Computed values

InGa$_3$Se$_2$S$_2$ (space group P3m1) was studied in LDA+SOC, where its theoretical smallest direct gap equals 0.709 eV.
Pt2Au2CdGe (space group P-6m2) was studied in PBEsol, where its density of states within about 0.2 eV of the Fermi level equals 0.399 states/eV per atom.
Li2TaNbO6 (space group R-3) was studied in PBEsol, where its formation energy equals -2.65 eV per atom.
OsPAs (space group Pmn21) (at 4 GPa) was studied in PBE, where its volume equals 15.8 Å³ per atom.
Within GFN1-xTB (tight binding), 8H-SiC (space group P63mc) is found to have a hole mass (harmonic mean over directions) of 0.928 m_e. Experiment gives SiC (α, hexagonal, P63mc) a hole mass of 1 m_e.
GaAlO$_3$ (space group Cm) ((010)-plane biaxial strain: -3%, cell clamped out of plane) was studied in MACE-MPA-0 (machine-learned potential), where its energy relative to the unstrained cell equals 25.71 meV/atom and its mean in-plane stress, positive in tension equals -14.23 GPa.
A two-dimensional (2D) nanosheet of WVSe$_4$ was studied in PBEsol, where its density of states within about 0.2 eV of the Fermi level equals 0.482 states/eV per atom, its spin polarisation near the Fermi level equals -13.20 % and its largest spin moment on one atom equals 0.602 μB.
Within PET-MAD-S 1.6 (machine-learned potential), cubic Laves phase NaAu$_2$ ((001)-plane biaxial strain: -1.5%, cell clamped out of plane) is found to have an energy relative to the unstrained cell of 4.953 meV/atom and a mean in-plane stress, positive in tension of -2.701 GPa.
L10 VIr ((001)-plane biaxial strain: +1.5%, cell clamped out of plane) was studied in PBEsol, where its mean distance to the nearest neighbour equals 2.672 Å, its shortest distance from V to its first shell of neighbours equals 2.672 Å and its longest distance from V to its first shell of neighbours equals 2.762 Å.
A sheet of ZrTiS2Se2 was studied in r2SCAN, where its theoretical smallest direct gap equals 0.199 eV.
Within SevenNet-0+D3(BJ) (machine-learned potential), ordered ZnS$_{0.5}$Se$_{0.5}$ (space group P-4m2) (-2.4% (001) biaxial strain) is found to have an energy relative to the unstrained cell of 5.350 meV/atom and a mean in-plane stress, positive in tension of -1.718 GPa.
Within GFN1-xTB (tight binding), Al$_3$P$_2$As (space group P3m1) (-0.8% (0001) biaxial strain) is found to have a volume of 21.2 Å³ per atom.
V13Ni3 (space group P4/mmm) was studied in PBEsol, where its density of states within about 0.4 eV of the Fermi level equals 1.220 states/eV per atom.
Within MACE-MPA-0 (machine-learned potential), MnMoGe$_2$ (space group P2$_1$) ((001)-plane biaxial strain: +2%, cell clamped out of plane) is found to have an energy relative to the unstrained cell of 9.370 meV/atom and a mean in-plane stress, positive in tension of 4.786 GPa.
Within PBE, Hf$_8$O$_{13}$ (space group R-3) (+1.6% (10-10) biaxial strain) is found to have a mean in-plane stress, positive in tension of 3.534 GPa.
Within PBE, Li$_2$AgAuPd$_2$O$_4$ (space group Pmm2) (+1% (100) biaxial strain) (remark: doubtful: the gap is so narrow that the bands may be inverted) is found to have a mean electron effective mass of 0.76 electron masses.